First-principles data

The (010) surface of Ge2SiC3 [Cm] (6.4 Å film) was studied in HSE, where its calculated minimum direct energy gap equals 1.060 eV.